Simulation summary

Within PBE+D3(BJ), SbBiSe2Te (space group R3m) is found to have a min. optical phonon freq. at Γ (imag. as negative) of 46.22 cm^-1.